Simulation summary

compound; system; functional; remark; full width at half maximum of the emission band at 0 K for electron capture at charge -3 [eV]
baddeleyite-type hafnium dioxide; C at an interstitial site, net spin 1 μB at charge -3 and 0 μB at charge -4, in a metastable form at charge -3; DD-r2SCAN; "one charge is never the lowest (negative U); the same atoms are lower as another defect; an unsure charge correction; such values missed their lab check"; 0.52